reaction AlH3(N(CH3)3)* → AlH3* + N(CH3)3* on Mo(110) precovered with 2.9 (CH3)3CN per nm², 1.75 nm² cell
functional: harmonic transition-state theory on rev-vdW-DF2
remark: this method missed its lab check on clean surfaces' barriers; it may split as it lands; only an estimate, as no saddle converged; may be too fast, as any rise to the separated fragments isn't counted
log10 of the forward rate constant in s⁻¹ at 200 °C: 3.1
log10 of the forward rate constant in s⁻¹ at 300 °C: 5.2
log10 of the forward rate constant in s⁻¹ at 400 °C: 6.7

wurtzite Al0.86B0.14N(0001) capacitor with short-circuited Pt(111) electrodes, 8 cation planes thick, ordered alloy with zigzag chains of the rarer cation, fcc Pt strained to fit the film, abrupt single-domain model
functional: r2SCAN+rVV10
remark: not checked against measurements
minimum principal strain of the electrode matched to the film (tensile positive): -4.0 %
maximum in-plane principal strain applied to the electrode to match the film (positive for tension): -3.7 %

WF6 adsorbed on hydroxylated α-Al2O3(1-102), with 4.1 terminal OH and 4.1 bridging OH per nm², coverage 0.82 per nm², intact
functional: r2SCAN+rVV10
remark: a bond of the surface opens
surface preparation energy (distortion to the adsorption geometry): 1.94 eV
ΔE_def of the adsorbate: 3.70 eV
adsorbate-slab interaction energy, excluding deformation energies: -8.40 eV
Ec^nl contribution to E_ads: -0.57 eV

W(110) (clean), band of the antisymmetric deformation of CH3 bonded to C (4 modes per cell) at the reacting site after the step Ru(dmbd)(CO)3 → Ru(dmbd)(CO)2* + CO* (dmbd = 2,3-dimethylbutadiene), 1.1 nm² cell
functional: r2SCAN+rVV10
remark: such values missed their lab check in r2SCAN+rVV10; the product may have lower forms
intensity-weighted harmonic frequency ΣI_iω_i/ΣI_i: 1476 cm^-1
harmonic wavenumber ν̃ of the deuterated analogue (D instead of H): 1056 cm^-1

SiF4 on the OH/H-terminated Si0.5Ge0.5(100) surface (OH on each dimer's Si, H on its Ge, on alternate sides of the row), coverage 0.82 per nm², intact
functional: rev-vdW-DF2//r2SCAN+rVV10
remark: not checked against measurements; one random arrangement of the alloy
adsorption energy, negative when adsorption is favourable: -0.32 eV

a 6-atom Mg cluster on monolayer MoSe2, unreacted with the surface
functional: r2SCAN+rVV10
remark: this method missed its lab check; a larger cell may hold a lower, longer shape; rests on an intact structure that is metastable against reacting with the surface
energy difference between heaped or upright and flat-lying structures (former minus latter): 0.00 eV

otherwise clean 2×4-reconstructed GaP(001) with mixed (heteronuclear) dimers, reaction Cl* + H* → HCl(g) (recombinative desorption) at the two atoms of one dimer (Ga-Cl and P-H), 2.36 nm² cell
functional: HSE06-D3(BJ)//r2SCAN+rVV10
remark: r2SCAN+rVV10 missed its lab check on barriers; no saddle was found
reaction barrier: 1.71 eV

Ga2O3 in the amorphous phase, Ga atom (bonded to 4 O; 3.53 Å from the defect) at an O vacancy with one H 2.3 Å away (charge -1; as H on metal; the missing O was bonded to 3 Ga; the metals nearest to the vacant site are Ga at 1.0 Å, Ga at 1.7 Å, Ga at 3.0 Å, Ga at 3.5 Å and Ga at 3.6 Å)
functional: DFT-r2SCAN
remark: not checked against measurements; a learned potential made the glass; metals trap two of the electrons; includes a lasting rearrangement of the glass; without the cell's charged background, about 0.2 eV higher per unit of positive charge; with the core hole its sign may differ
Ga 1s XPS binding energy shift (initial-state approximation) referenced to the mean of all Ga sites in the defect-free film: 0.27 eV
initial-state chemical shift of the Ga 1s XPS binding energy from the same atom's defect-free value: -0.04 eV

a-InGaZnO4 at a low density of 5.24 g/cm³, O atom (bonded to 1 In and 3 Zn; 2.86 Å from the defect) at an O vacancy holding two H (charge 0; as two H on metals; the missing O was bonded to 1 In, 1 Ga and 1 Zn; nearest metals Ga at 1.7 Å, Zn at 2.0 Å, In at 2.6 Å, Zn at 3.0 Å and In at 3.6 Å)
functional: DFT-r2SCAN
remark: such values missed their lab check; a learned potential made the glass; includes a lasting rearrangement of the glass
C_Q(¹⁷O): 2.85 MHz
quadrupolar asymmetry parameter ηQ: 0.62

the reaction SiHC(CH3)(NCH3)2* → Me-amd* + SiH* on Co(0001), Me-amd: N,N'-dimethylacetamidinate
functional: harmonic transition-state theory on rev-vdW-DF2
remark: this method missed its lab check on barriers; the saddle has no imaginary mode on a rigid slab
log10 of the forward rate constant in s⁻¹ at 200 °C: 12.3
log10 of the forward rate constant in s⁻¹ at 300 °C: 12.4
log10 of the forward rate constant in s⁻¹ at 400 °C: 12.5
log10 kb (s⁻¹ per site, unit coverages) at 300 °C: -2.6

aqueous Si-Si bond oxidation reaction SiH2(SiH3)-SiH3 + H2O2 (cluster model of silicon), 1 further explicit water, etchant at 1 mol/L, multistep oxidation
functional: LC-ωPBE-D3(BJ)/SMD//B3LYP-D4
remark: this method missed its lab check; the change with temperature is unreliable
lg(k/s⁻¹) per bond from Eyring theory at 80 °C and c(etchant) = 1 mol/L: -10.9

aluminum nitride (AlN), nearest-neighbor S_N–Li_Al pair, charge +1, spin 1, about Cs symmetry, nucleus: Al with 4 N at 1.87 to 1.89 Å, 1.89 Å from the atom with the most spin, mean of 4 alike
functional: DD-PBE0 on HSE06 geometries
remark: the isotropic part lacks core polarization
²⁷Al isotropic hyperfine coupling constant: -13.9 MHz
²⁷Al dipolar hyperfine coupling b (A∥ = a_iso + 2b): 0.43 MHz

oxygen vacancy (V_O) in the vicinity of the SiO2/Si(110) interface, 2.6 Å into the amorphous SiO2 from interface 1, total charge 0, reaction: Si-Si + a free H atom → Si• + H-Si, or a bridge of H
functional: DFT-HSE06
remark: one path at one site in one model; not checked against measurements
initial-state total energy relative to the neutral site and atomic H in vacuum: 0.23 eV
saddle-point energy relative to the neutral site and a free H atom: 1.65 eV
product-state energy relative to the neutral site and a H atom in vacuum: -0.91 eV

In2O3 in the amorphous phase, O atom (bonded to 4 In at 2.13 to 2.20 Å), defect-free, quenched sample 7
functional: LAK on r2SCAN geometries
remark: such values missed their lab check; a learned potential made the glass
C_Q(¹⁷O): -1.10 MHz

Si-site La near the boundary between SiO2 and polar-face 4H-SiC, 0.9 Å into the 4H-SiC from interface 2, the C face, (000-1), of 4H-SiC against SiO2, at a site bonded to 4 C
functional: HISS
remark: one site in one model; includes a wider rearrangement of the stack; not converged with the cell's size; its depth differs with its charge
effective U for charge state -2: -2.32 eV

cubic vanadium (V) (Im-3m, no. 229), decohesion between adjacent (110) planes
functional: DFT-r2SCAN
remark: this method missed its lab check; r2SCAN probably overstates the clean faces' magnetism; leaves out plastic flow and lattice trapping
lowest mode-I Griffith critical stress intensity KG among all crack-front directions: 0.65 MPa m^0.5
mode I critical stress intensity factor from the Griffith criterion, maximized over crack-front directions: 0.72 MPa m^0.5

the gas-phase ion-pair formation e⁻ + CoCp(CO)(NCMe) → Co(CO)(NCMe)⁺ + Cp⁻ + e⁻, NCMe: acetonitrile
functional: PBE0-D3(BJ)//ωB97X-D3(BJ)
remark: not checked against measurements; a ground state's spin is unsure
thermodynamic energy threshold E_thr at 0 K: 6.56 eV

Br-for-NH2 exchanged GaN(10-10) at 6.1 per nm², with one NH2 on each top Ga and one H on each top N before the exchange, removal of one surface atom as GaBr3(g), 0.99 nm² cell
functional: rev-vdW-DF2//r2SCAN+rVV10
remark: not checked against measurements; an upper bound
lowest removal energy found among the sites, with any ligands supplied by the surface: 4.39 eV

amorphous Ru72B28 with one Ru atom replaced by Zn, mean over sites
functional: PBEsol on r2SCAN geometries
remark: the same calculation in r2SCAN missed its lab check; a learned potential made the glass; other atoms move most in some hops; some hops end in hardly any well; some hops differ from the host atom's; sites were chosen for an easy hop of the host's atom
activation energy offset from ruthenium self-diffusion by vacancy hopping (migration energy difference minus vacancy binding energy): -0.65 eV

HfSSe/ZrS2 heterobilayer (HfSSe on top, ordered S-Hf-Se from the bottom) under interlayer sliding from AbC AcB to AbC BaC stacking, sites lettered from the bottom, anions in capitals, strained to a common lattice
functional: DFT (LDA)
remark: not checked against measurements; the LDA lacks long-range dispersion
interlayer binding energy per area in AbC AcB stacking: 10.64 meV Å⁻²

gaseous SeOF2, from the crystal with space group Pca21, 4 formula units per primitive cell
functional: rev-vdW-DF2
remark: the crystal's bond lengths may be wrong, to judge by measurements
dipole moment: 2.81 D
smallest harmonic vibrational wavenumber ν̃_min: 226 cm^-1
mean Se-O bond length: 1.604 Å
mean Se-F bond length: 1.788 Å

vacancy on the Si site near the interface of SiO2 and relaxed Si0.5Ge0.5 (001), 0.8 Å into the Si0.5Ge0.5 from interface 2, at a site bonded to 1 Ge + 2 O + 1 Si, Fermi level at the VBM of Si0.5Ge0.5, against Si
functional: HISS
remark: one site in one model; the defect moves or rebonds away from this site; not checked against measurements
formation energy of the defect with charge q = -1: 3.58 eV
formation energy of the defect with charge q = -2: 4.55 eV

InP (space group F-43m) doped with 6.1×10²⁰ cm⁻³ As occupying 3.12% of the P sublattice, periodic array of neutral dopants, at the undoped r2SCAN+rVV10 lattice, no spin-orbit coupling
functional: HSE06 on r2SCAN geometries
remark: not checked against measurements
zone-folding-corrected conduction-band group velocity relative to the undoped band's, at the Fermi level that one electron per dopant would give: 1
Bloch spectral weight of the unfolded CB where EF would lie if each dopant donated one electron: 100 %
As character of the conduction band at the Fermi level corresponding to one electron per dopant: 1.2 %
conduction-band character from the original atom on the dopant site before substitution, at the one-electron-per-dopant Fermi level: 1.3 %

CCHCHCHC on O/Ir(111) at an O precoverage of 5.8 atoms/nm², 1.03 nm² cell
functional: optB88-vdW//rev-vdW-DF2
remark: the same calculation in rev-vdW-DF2 missed its lab check on clean surfaces; the layer rearranges into a higher form than its reference, and a lower one may exist
energy of formation from CH4(g) and H2(g): 5.55 eV
change in E_ads with respect to the pristine surface (positive = less strongly bound): 1.07 eV